DFT results

BaSr2Pd (Cmcm)
functional: r2SCAN+rVV10
elastic stiffness constant C44: 4.7 GPa
elastic stiffness constant C55: 11.1 GPa
elastic stiffness constant C66: 10.4 GPa

Ni3Cu2Ge (Cmmm)
functional: DFT-r2SCAN
formation enthalpy: -0.10 eV per atom

RbZn2(SeO3)2(OH) (P-1)
functional: DFT-r2SCAN
Rb 4p orbital occupancy per atom: 6.0
occupied Rb 4p band center relative to the valence band maximum: -8.62 eV
Zn 3d orbital occupancy per atom: 9.9
occupied Zn 3d band center relative to the valence band maximum: -4.10 eV
H 1s orbital occupancy per atom: 0.3
occupied H 1s band center relative to the valence band maximum: -5.54 eV

MgIn2Te4 (P-42m)
functional: r2SCAN+rVV10
computed band-gap energy: 1.26 eV

Zr4C3 (C2/m)
functional: DFT-r2SCAN
elastic stiffness constant C11: 337 GPa
elastic stiffness constant C12: 95.4 GPa
elastic stiffness constant C13: 89.5 GPa
elastic stiffness constant C22: 344 GPa
elastic stiffness constant C23: 91.3 GPa
elastic stiffness constant C33: 339 GPa

Ag8In4Ga (Pmm2)
functional: DFT-r2SCAN
closest Ag–Ga contact distance: 2.55 Å
NN Ag–Ag separation: 2.85 Å
closest Ag–In contact distance: 2.86 Å
closest In–Ga contact distance: 3.15 Å

BaNiPdO4 (Imma)
functional: r2SCAN+U
electron effective mass m*: 3.20 m₀

LaMgNiZn2 (Imm2)
functional: DFT-r2SCAN
imaginary part of the dielectric constant due to interband transitions at 3 eV: 9.6
imaginary part of the dielectric constant due to interband transitions at 5 eV: 4.9

CoZnSn (Cmcm)
functional: DFT-r2SCAN
elastic stiffness constant C44: 64.3 GPa
elastic stiffness constant C55: 99.5 GPa
elastic stiffness constant C66: 72.7 GPa

LaNi2Si (R-3m)
functional: DFT-r2SCAN
Si 3p orbital occupancy per atom: 3.2
mean energy of the filled silicon 3p states measured from the Fermi level: -3.51 eV

BaAg4Sn6 (P-6m2)
functional: DFT-r2SCAN
imaginary part of the dielectric constant due to interband transitions at 3 eV: 11
imaginary part of the dielectric constant due to interband transitions at 5 eV: 3.4

Rb2MgTlSb2 (Ibam)
functional: r2SCAN+rVV10
absolute value of eQV_zz/h at the magnesium nucleus: 1.49 MHz
highest ν_NQR(Mg): 0.447 MHz
Vzz(Tl): -4.31 ×10²¹ V/m²
Tl quadrupolar asymmetry parameter ηQ: 0.50
Vzz(Sb): 22.2 ×10²¹ V/m²
Sb quadrupolar asymmetry parameter ηQ: 0.48

Rb6Au2OF (R-3m)
functional: r2SCAN+rVV10
Rb 4p orbital occupancy per atom: 5.9
mean energy of the filled rubidium 4p states measured from the Fermi level: -12.78 eV
Au 5d orbital occupancy per atom: 9.9
mean energy of the filled gold 5d states measured from the Fermi level: -4.22 eV
O 2p orbital occupancy per atom: 5.3
mean energy of the filled oxygen 2p states measured from the Fermi level: -1.77 eV

SnSbSe4 (P2/m)
functional: r2SCAN+rVV10
density of states at the Fermi level: 0.36 per eV per atom

Cu15Zn4In (P4/mmm)
functional: DFT-r2SCAN
real part of the relative permittivity at 633 nm: -13
imaginary part of the dielectric constant at a wavelength of 633 nm: 3.5

Li2B24C (P-4n2)
functional: DFT-r2SCAN
B 2p orbital occupancy per atom: 2.4
mean energy of the filled boron 2p states measured from the Fermi level: -4.42 eV
C 2p orbital occupancy per atom: 3.3
mean energy of the filled carbon 2p states measured from the Fermi level: -3.89 eV

RbAgPuS3 (Cmcm)
functional: r2SCAN+rVV10
cell volume per atom: 25.5 A^3/atom

Cs3MgF5 (I4/mcm)
functional: r2SCAN shifted to the HSE06 gap
threshold energy for direct absorption of 1 per micrometer: 8.65 eV
computed onset–gap separation (E_onset − E_gap): 1.59 eV
threshold energy for direct absorption of 10 per micrometer: 9.13 eV
589 nm absorption coefficient due to k-conserving transitions: 0.00 per μm
ideal solar conversion efficiency of a 0.5 micron thick PV cell without phonon-assisted absorption: 0.0 %

Ba3La3MgTe8 (R-3m)
functional: r2SCAN+rVV10
real part of the relative permittivity at 633 nm: 6.8
imaginary part of the dielectric constant at a wavelength of 633 nm: 0.34

Ca2AgNpO6 (C2/m)
functional: DFT-r2SCAN
m*_DOS (electrons): 7.8 m₀
Nc at 300 K: 5.5e+20 per cm³
ΔE to next CB (same spin): 1.09 eV
mh: 2.9 m₀
DOS effective mass m*_DOS (holes): 5.9 m₀
valence-band effective DOS at 300 K: 3.6e+20 per cm³

SrGa3CmO7 (Cmm2)
functional: DFT-r2SCAN
Vzz(Sr): -8.39 ×10²¹ V/m²
Sr quadrupolar asymmetry parameter ηQ: 0.42
absolute value of eQV_zz/h at the strontium nucleus: 61.9 MHz
highest ν_NQR(Sr): 10.2 MHz

Y3CoRh (P21/m)
functional: DFT-r2SCAN
density of states at the Fermi level: 0.68 per eV per atom

Li4FeCrO6 (P1)
functional: DFT-HSE06
computed band-gap energy: 2.27 eV

PaO(AsO4) (C2/c)
functional: DFT-HSE06
computed band-gap energy: 5.07 eV

Ti2NbRh (P4/mmm)
functional: DFT-r2SCAN
average atomic basin volume of titanium from Bader analysis: 10.9 Å^3
average atomic basin volume of niobium from Bader analysis: 20.8 Å^3
average atomic basin volume of rhodium from Bader analysis: 21.2 Å^3

HfPt5Zn4 (P4/mmm)
functional: DFT-r2SCAN
imaginary part of the dielectric constant due to interband transitions at 0.5 eV: 74
imaginary part of the dielectric constant due to interband transitions at 0.75 eV: 30
imaginary part of the dielectric constant due to interband transitions at 1 eV: 19
imaginary part of the dielectric constant due to interband transitions at 1.25 eV: 19
imaginary part of the dielectric constant due to interband transitions at 1.5 eV: 23
imaginary part of the dielectric constant due to interband transitions at 2 eV: 13

Co3GaC (Pm-3m)
functional: DFT-r2SCAN
closest Co–C contact distance: 1.86 Å
closest Co–Ga contact distance: 2.64 Å

Nb9Ni4Si (I4/mcm)
functional: DFT-r2SCAN
computed band-gap energy: 0.00 eV

HfNi4P2 (P4_2/mnm)
functional: DFT-r2SCAN
resistivity–mean free path product along the worst axis: 12.5 ×10⁻¹⁶ Ω m²

Cu3Ga3Te4Se2 (Cc)
functional: r2SCAN+rVV10
hole effective mass at 6° from the c axis: 0.31 m₀
hole effective mass along [010]: 0.57 m₀
valence-band hole effective mass at an angle of 6° to the reciprocal axis a*: 1.1 m₀

MgPd4PtSb (P4/mmm)
functional: DFT-r2SCAN
B0: 149 GPa

Rb2Sc2US6 (C2/m)
functional: r2SCAN+rVV10
cell volume per atom: 27.2 A^3/atom